Crystal, Symmetry, Method, Remark, Result, experiment
BaSrCeSnO6, #47, GGA-PBEsol, -, density 6.269 g/cm³; mean distance to the nearest neighbour 2.259 Å; lattice constant a 4.275 Å; lattice constant b 5.987 Å; lattice constant c 6.000 Å; mean distance from Ba to its 12 nearest neighbours 3.018 Å, -
β-quartz germanium(IV) oxide, #180, GGA-PBEsol, -, density 3.519 g/cm³; mean distance to the nearest neighbour 1.739 Å; lattice constant a 5.383 Å; lattice constant c 5.902 Å; mean distance from Ge to its 4 nearest neighbours 1.739 Å, "GeO2 (α, tetragonal, P42/mnm): density = 6.239 g/cm³ (293 K)"
SnScInSe4, #22, GGA-PBEsol, -, density 5.597 g/cm³; mean distance to the nearest neighbour 2.727 Å; mean distance from Sn to its 6 nearest neighbours 2.819 Å, -
CsKCl2, #123, GGA-PBE, -, density 2.586 g/cm³; mean distance to the nearest neighbour 3.389 Å; mean distance from K to its 6 nearest neighbours 3.391 Å; mean distance from Cs to its 6 nearest neighbours 3.391 Å, -
HfZrTi2O8, #82, GGA-PBE, -, density 6.258 g/cm³; mean distance to the nearest neighbour 1.908 Å; lattice constant a 4.987 Å; lattice constant c 10.53 Å; mean distance from Ti to its 4 nearest neighbours 1.859 Å, -
CaZrTe3, #62, GGA-PBEsol, -, density 5.736 g/cm³; mean distance to the nearest neighbour 2.913 Å; lattice constant a 7.823 Å; lattice constant b 10.64 Å; lattice constant c 7.154 Å; mean distance from Zr to its 6 nearest neighbours 2.868 Å, -
CsK3Br4, Im-3m, GGA-PBE, -, density 3.300 g/cm³; mean distance to the nearest neighbour 3.597 Å; lattice constant a 8.308 Å; mean distance from K to its 8 nearest neighbours 3.597 Å; mean distance from Cs to its 8 nearest neighbours 3.597 Å, -
AgAuCu2Al8, #21, GGA-PBEsol, -, density 5.602 g/cm³; mean distance to the nearest neighbour 2.577 Å; lattice constant a 5.132 Å; lattice constant b 8.601 Å; lattice constant c 8.701 Å; mean distance from Au to its 10 nearest neighbours 2.692 Å, -
Mg3HgGe2Se8, #5, GGA-PBE, -, density 4.571 g/cm³; mean distance to the nearest neighbour 2.473 Å; lattice constant a 8.155 Å; lattice constant b 11.47 Å; lattice constant c 8.159 Å; β of the conventional cell 90.03 °, -
AlBN2, #8, GGA-PBEsol, -, density 3.372 g/cm³; mean distance to the nearest neighbour 1.662 Å; lattice constant a 10.43 Å; lattice constant b 2.821 Å; lattice constant c 4.975 Å; β of the conventional cell 117.7 °, -
Hf2ZrVTiN5, #44, GGA-PBEsol, -, density 9.658 g/cm³; mean distance to the nearest neighbour 2.153 Å; lattice constant a 3.107 Å; lattice constant b 4.420 Å; lattice constant c 15.45 Å; mean distance from Zr to its 6 nearest neighbours 2.233 Å, -
Mg2PbO4, #227, DFT-LDA, -, density 6.559 g/cm³; mean distance to the nearest neighbour 2.060 Å; lattice constant a 8.652 Å; mean distance from Mg to its 6 nearest neighbours 2.059 Å, -
Pb3SnTe3S, P4/mmm, GGA-PBE, -, density 7.237 g/cm³; mean distance to the nearest neighbour 3.103 Å; lattice constant a 4.550 Å; lattice constant c 12.80 Å; mean distance from S to its 6 nearest neighbours 3.142 Å; mean distance from Te to its 6 nearest neighbours 3.236 Å, -
SnSi5GeC5, #6, GGA-PBEsol, -, density 4.296 g/cm³; mean distance to the nearest neighbour 1.955 Å; lattice constant a 5.759 Å; lattice constant b 3.224 Å; lattice constant c 8.158 Å; β of the conventional cell 90.32 °, -
Au4Al7Ga, #215, GGA-PBE, -, density 7.769 g/cm³; mean distance to the nearest neighbour 2.619 Å; lattice constant a 6.070 Å; mean distance from Ga to its 4 nearest neighbours 2.657 Å; mean distance from Al to its 4 nearest neighbours 2.625 Å, -
Ti2Ni2SiGe, #115, GGA-PBEsol, -, density 6.084 g/cm³; mean distance to the nearest neighbour 2.398 Å; mean distance from Si to its 4 nearest neighbours 2.385 Å; mean distance from Ge to its 4 nearest neighbours 2.425 Å, -
Al8C3SiGe2, #8, GGA-PBE, -, density 3.108 g/cm³; mean distance to the nearest neighbour 2.165 Å; lattice constant a 19.05 Å; lattice constant b 3.167 Å; lattice constant c 7.569 Å; β of the conventional cell 95.75 °, -
HfZrTa2Nb2V2C8, #160, GGA-PBEsol, -, density 9.785 g/cm³; mean distance to the nearest neighbour 2.189 Å; lattice constant a 3.130 Å; lattice constant c 60.92 Å; mean distance from Zr to its 6 nearest neighbours 2.285 Å; mean distance from Hf to its 6 nearest neighbours 2.262 Å, -
ZrTa2Au, #40, GGA-PBEsol, -, density 14.80 g/cm³; mean distance to the nearest neighbour 2.699 Å; lattice constant a 5.258 Å; lattice constant b 7.499 Å; lattice constant c 7.397 Å; mean distance from Zr to its 14 nearest neighbours 3.067 Å, -
Al4As2S3, #187, GGA-PBE, -, density 3.244 g/cm³; mean distance to the nearest neighbour 2.453 Å; lattice constant a 7.681 Å; lattice constant c 3.546 Å; mean distance from As to its 3 nearest neighbours 2.560 Å, -
AlIn3Sb4, #215, DFT-LDA, -, density 5.601 g/cm³; mean distance to the nearest neighbour 2.702 Å; lattice constant a 6.337 Å; mean distance from In to its 4 nearest neighbours 2.774 Å; mean distance from Al to its 4 nearest neighbours 2.658 Å, -
MnFe3, #221, GGA-PBEsol, doubtful, density 9.261 g/cm³; mean distance to the nearest neighbour 2.416 Å; lattice constant a 3.417 Å; mean distance from Fe to its 12 nearest neighbours 2.416 Å; mean distance from Mn to its 12 nearest neighbours 2.416 Å, -
SnGeSi4O12, #21, GGA-PBEsol, -, density 2.972 g/cm³; mean distance to the nearest neighbour 1.641 Å; lattice constant a 5.178 Å; lattice constant b 9.221 Å; lattice constant c 11.60 Å; mean distance from Ge to its 4 nearest neighbours 1.739 Å, -
SrZn4Cu, #65, GGA-PBEsol, -, density 6.607 g/cm³; mean distance to the nearest neighbour 2.650 Å; lattice constant a 5.477 Å; lattice constant b 9.126 Å; lattice constant c 4.150 Å; mean distance from Cu to its 6 nearest neighbours 2.566 Å, -